Calculated properties

ordered Ga1.5Al0.5O3 (space group Cm) (strained +1.5% in shear between [100] and [010]) was studied in GFN1-xTB (tight binding), where its energy difference ΔE with respect to the unstrained lattice equals 0.602 meV/atom and its tangential stress equals 1.164 GPa. Bi4AsTe4Cl (space group C2/m) ((100)-plane biaxial strain: -1%) was studied in PBE+D3(BJ), where its energy difference ΔE with respect to the unstrained lattice equals 1.358 meV/atom and its mean biaxial stress (tension positive) equals -0.630 GPa. Within PET-OMAD-S (machine-learned potential), anti-Th3P4-type La4Sb3 (-1.6% uniaxial strain parallel to [111]) is found to have an energy difference ΔE with respect to the unstrained lattice of 1.183 meV/atom and an axial stress under uniaxial loading (tensile positive) of -0.716 GPa. ordered Sn0.5Si2.5Ge2C (space group Cm) (uniaxially strained by +2.4% along [100], zero transverse strain) was studied in PET-MAD-S 1.6 (machine-learned potential), where its energy difference ΔE with respect to the unstrained lattice equals 5.335 meV/atom and its axial stress under uniaxial loading (tensile positive) equals 3.895 GPa. TaScN2 (space group P63/mmc) (strained +1.5% in shear between [11-20] and [0001]) was studied in MACE-MPA-0 (machine-learned potential), where its energy difference ΔE with respect to the unstrained lattice equals 1.422 meV/atom and its tangential stress equals 2.800 GPa. Within GGA-PBE, CuAu-ordered Ga0.5Al0.5N (+1.5% uniaxial strain parallel to [001]) is found to have an energy difference ΔE with respect to the unstrained lattice of 1.310 meV/atom and an axial stress under uniaxial loading (tensile positive) of 2.631 GPa. Within EAM (force field), Co2MoTi3 (space group Fmm2) (uniaxially strained by +3% along [100], zero transverse strain) (remark: doubtful: it relaxed to a cell whose proportions differ from the given one's by over 8%) is found to have an energy difference ΔE with respect to the unstrained lattice of 8.569 meV/atom and an axial stress under uniaxial loading (tensile positive) of 5.805 GPa. Within PBE+D3(BJ), Hf5S6Se4 (space group Cm) (-3% biaxial strain in the (001) plane, other dimensions held) (remark: doubtful) is found to have an energy difference ΔE with respect to the unstrained lattice of 22.33 meV/atom.